1. Rb2ReBr6 (Fm-3m), neutral Re interstitial, 36-atom cell: TASK (remark: not the ground state) net μ_spin per cell 9.004 Bohr magnetons, highest spin moment of any atom 2.797 Bohr magnetons
2. SnLa2PbO6 (R3, rhombohedral): DFT-PBEsol E_form -2.48 eV atom⁻¹
3. Zr3CN2 (P-6m2, hexagonal), O_N center (site 1 of 2), 1 in 12: HSE12s (remark: doubtful: the average over energy may be far from the value at the Fermi level itself, and can even change the other way) electronic DOS in a window of about ±0.4 eV centered on the Fermi energy 0.218 states/eV per atom
4. InAlPSb (R3m), Ge substituting for In (next to 4 Sb), 1 in 8: DFT (LDA) (remark: doubtful: it includes the strain energy of another functional's geometry) substitutional energy 0.57 eV